Within r2SCAN+rVV10, iPrOH adsorbed on bare AlN(10-10) (coverage 1.08 per nm², intact) (remark: at best metastable, as a reacted form is lower in r2SCAN+rVV10) is found to have a shortest bond from adsorbate O to surface Al of 1.89 Å, a largest change in C-O bond length on adsorption of 0.044 Å and a largest change in O-H bond length on adsorption of 0.011 Å.

Within DD-r2SCAN, the H–C complex (H_{i}–C_{i}) in Si (in its lowest form at each charge) is found to have a relaxation volume (charge +1, Fermi level at the valence band top) of 11.1 Å³, a relaxation volume (charge +1, Fermi level at the conduction band bottom) of 8.4 Å³, a slope of the formation energy with tensile biaxial strain in the (001) plane (charge +1, Fermi level at the valence band top, minimum over orientations) of -165 meV/%, a slope of the formation energy with tensile biaxial strain in the (001) plane (charge +1, Fermi level at the valence band top, maximum over orientations) of 69 meV/%, a slope of the formation energy with tensile strain under uniaxial stress along [110] (charge +1, Fermi level at the valence band top, minimum over orientations) of -85 meV/% and a slope of the formation energy with tensile strain under uniaxial stress along [110] (charge +1, Fermi level at the valence band top, maximum over orientations) of 83 meV/%.